[r2SCAN+rVV10] C16H12Cl4N2O2 (C2/c): volume = 11 Å³ per atom
[r²SCAN] CeIrAlH₂ (#194): volume = 14 Å³ per atom
[r2SCAN+rVV10] TaS₄At (#2): volume = 26 Å³ per atom
[r²SCAN] FePt₂ (#12): volume = 15 Å³ per atom